Calculated properties

compound  symmetry  method  energy of formation [eV/atom]
2H-copper(I) gallium oxide  P63/mmc, No. 194  GGA-PBEsol  -1.41